Calculations on Pd6 cluster adsorbed on clean TaC(100) (lowest-energy structure found, unreacted with the surface) with r2SCAN+rVV10 (remark: this method missed its lab check; this method wrongly makes the bulk metal magnetic) yield an energy per atom relative to the bulk metal of 0.27 eV.
Calculations on a 2-atom zinc cluster supported on bare β-Si₃N₄(0001) (lowest-energy structure found, unreacted with the surface) with DFT-PBEsol (remark: the same calculation in r2SCAN+rVV10 missed its lab check; the surface is metastable, as it has a lower form; the flat form isn't level) yield an energy per atom relative to the bulk metal of -0.02 eV and a binding energy per atom against free atoms (positive if bound) of 1.60 eV.
With DFT-PBEsol, we obtain for Fe cluster with 3 atoms on a free-standing MoS₂ single layer containing V_S at one in 16 top S sites (lowest-energy structure found, unreacted with the surface) (remark: the same calculation in r2SCAN+rVV10 missed its lab check; rests on an intact structure that is metastable against reacting with the surface; a cluster changed between flat and heaped in this method) an energy per atom relative to the bulk metal of 1.42 eV and a binding energy per atom against free atoms (positive if bound) of 4.23 eV.
With rev-vdW-DF2, we obtain for a supported Re_5 cluster on a single layer of MoSe₂ (lowest-energy structure found, unreacted with the surface) (remark: the same calculation in r2SCAN+rVV10 missed its lab check) an energy per atom relative to the bulk metal of 3.48 eV and a binding energy per atom against free atoms (positive if bound) of 4.60 eV.
Calculations on a 5-atom Co cluster on bare IrO2(110) (lowest form found, unreacted with the surface) with RPBE (remark: the same calculation in r2SCAN+rVV10 missed its lab check; the thin slab distorts) yield an energy per atom relative to the bulk metal of 0.70 eV and a binding energy per atom against free atoms (positive if bound) of 3.65 eV.
With DFT-PBEsol, we obtain for an adsorbed titanium cluster of 5 atoms on clean monoclinic HfO₂(1̄11) (lowest-energy structure found, unreacted with the surface) (remark: the same calculation in r2SCAN+rVV10 missed its lab check) an energy per atom relative to the bulk metal of 1.33 eV and a binding energy per atom against free atoms (positive if bound) of 4.50 eV.
Calculations on Au_2/1T-SnS₂ (monolayer) (lowest-energy structure found, unreacted with the surface) with DFT-PBEsol (remark: the same calculation in r2SCAN+rVV10 missed its lab check) yield an energy per atom relative to the bulk metal of 1.60 eV and a binding energy per atom against free atoms (positive if bound) of 2.13 eV.